compound  symmetry  case  theory  change in net spin moment caused by a single vacancy [μ_B]
Al₂Ca₅Si₂N₈  Pbcn, orthorhombic  neutral N monovacancy  r2SCAN meta-GGA  1